Calculated properties

Crystal; Symmetry; System; Functional; Remark; Result
GaLiTiZn; Pmmm; -; r²SCAN; -; "density of states within about 0.2 eV of the Fermi energy 0.477 states/eV per atom; avg. Fermi velocity v_F 4.260 10⁵ m/s; isotropically averaged Drude plasma energy 4.350 eV; direction-averaged ρλ 13.62 10⁻¹⁶ Ω m²"
C₂Mo₂Nb; R3̄m; -; HISS; -; density of states within about 0.2 eV of the Fermi energy 0.349 states/eV per atom
OPb₃Sn; Pm3̄m; at the lattice parameters of Ca₃SnO; rMS-RPBEl; -; density of states within about 0.2 eV of the Fermi energy 0.221 states/eV per atom
NbSi; Cmcm; at the lattice parameters of ZrSi; HSE06; -; "density of states within about 0.2 eV of the Fermi energy 0.467 states/eV per atom; avg. Fermi velocity v_F 6.006 10⁵ m/s"
AuGaSSe; P6₃mc; at the lattice parameters of InGaSSe; r²SCAN+D3(BJ); -; density of states within about 0.2 eV of the Fermi energy 0.606 states/eV per atom
Ge₃Mo₂Si; Cm; -; LDA; doubtful: the average over energy may be far from the value at the Fermi level itself, and can even change the other way; density of states within about 0.2 eV of the Fermi energy 0.185 states/eV per atom
Al₃NiRh₂; P4/mmm; -; r²SCAN; -; "density of states within about 0.2 eV of the Fermi energy 0.395 states/eV per atom; isotropically averaged Drude plasma energy 4.957 eV; intraband plasma energy for polarisation parallel to the basal plane 5.228 eV; Drude plasma energy ħω_p along the c axis 4.364 eV; direction-averaged ρλ 12.60 10⁻¹⁶ Ω m²; ρλ perpendicular to the c-axis 12.95 10⁻¹⁶ Ω m²"
AlPd₂ScSr; I4̄m2; -; MS1; -; density of states within about 0.2 eV of the Fermi energy 0.617 states/eV per atom
AlInNiPd; F4̄3m; -; HSE06; -; "density of states within about 0.2 eV of the Fermi energy 0.286 states/eV per atom; avg. Fermi velocity v_F 11.60 10⁵ m/s; VRH shear modulus G 31.69 GPa; VRH-averaged elastic modulus E 88.71 GPa; elastic stiffness constant C11 175.7 GPa; elastic stiffness constant C12 133.2 GPa"
Heusler Ag₂InLi; -; -; r²SCAN+SOC; -; "density of states within about 0.2 eV of the Fermi energy 0.267 states/eV per atom; avg. Fermi velocity v_F 13.02 10⁵ m/s"
ScCdGa; P-6m2; -; vdW-DF2; -; "density of states within about 0.2 eV of the Fermi energy 0.747 states/eV per atom; avg. Fermi velocity v_F 4.193 10⁵ m/s"
As₃BN₄; P4̄3m; -; rev-vdW-DF2; -; density of states within about 0.2 eV of the Fermi energy 0.582 states/eV per atom
S₃TeZr₂; P3m1; -; HSE06; -; density of states within about 0.2 eV of the Fermi energy 0.157 states/eV per atom
CGeSi3; R3m; -; AM05; -; density of states within about 0.2 eV of the Fermi energy 0.122 states/eV per atom
C₂SbTeTi₄; P6̄m2; -; MS2; -; density of states within about 0.2 eV of the Fermi energy 0.548 states/eV per atom
MoN; R3m; -; r²SCAN; -; "density of states within about 0.2 eV of the Fermi energy 0.370 states/eV per atom; avg. Fermi velocity v_F 6.633 10⁵ m/s; isotropically averaged Drude plasma energy 6.739 eV; intraband plasma energy for polarisation parallel to the basal plane 8.049 eV; Drude plasma energy ħω_p along the c axis 2.578 eV; direction-averaged ρλ 7.786 10⁻¹⁶ Ω m²"
In₃Li; Pm3̄m; -; r²SCAN+D3(BJ)-ATM; doubtful: the k-mesh, or the interpolation on it, may be too coarse; "density of states within about 0.2 eV of the Fermi energy 0.398 states/eV per atom; avg. Fermi velocity v_F 11.77 10⁵ m/s"
AlCaGe₂In; P3m1; -; HISS; -; density of states within about 0.2 eV of the Fermi energy 0.035 states/eV per atom
C₅Si₃Ta₂; P3m1; -; LDA; -; density of states within about 0.2 eV of the Fermi energy 0.312 states/eV per atom
fluorite-type PtAl2; Fm-3m; +2.4% uniaxial strain along [111], other dimensions held; PBEsol; -; "density of states within about 0.2 eV of the Fermi energy 0.400 states/eV per atom; avg. Fermi velocity v_F 9.796 10⁵ m/s; energy difference ΔE with respect to the unstrained lattice 6.225 meV/atom; σ_uniaxial (tensile > 0) 4.708 GPa"
IrRhTaZn; I4̄m2; +0.75% axial strain in the [001] direction; OFR2; -; "density of states within about 0.2 eV of the Fermi energy 0.303 states/eV per atom; avg. Fermi velocity v_F 7.040 10⁵ m/s; energy difference ΔE with respect to the unstrained lattice 0.527 meV/atom; σ_uniaxial (tensile > 0) 1.275 GPa"
CMo₂Si₂Sr; P4/mmm; [100]–[001] shear strain: +1.2%; vdW-DF3-opt1; -; density of states within about 0.2 eV of the Fermi energy 0.484 states/eV per atom
AuIn₂; P4/mmm; -; r²SCAN-L; -; density of states within about 0.2 eV of the Fermi energy 0.392 states/eV per atom
C15 Co₂La; -; -; PBEsol+SOC; -; "density of states within about 0.2 eV of the Fermi energy 1.347 states/eV per atom; largest local spin magnetic moment μ_spin 0.763 Bohr magnetons; maximum absolute local orbital moment 0.066 Bohr magnetons"